Simulation summary

| formula | symmetry | case | theory | result |
|---|---|---|---|---|
| Au5Zn4Pb | P4/mmm | in the unit cell of Au5Zn4Ge | LAK | density of states within about 0.2 eV of the Fermi level 0.251 states/eV per atom |
| ZrMnNi6 | P4/mmm | - | r2SCAN+rVV10 | density of states within about 0.2 eV of the Fermi level 0.684 states/eV per atom; spin polarisation near the Fermi level -47.76 %; largest spin moment on one atom 3.762 μB |
| Nb8Rh | Fmmm | - | SCAN+rVV10 | density of states within about 0.2 eV of the Fermi level 0.852 states/eV per atom |
| Ru3GaC | Pm-3m | in the unit cell of Co3GaC | WC | density of states within about 0.2 eV of the Fermi level 0.732 states/eV per atom |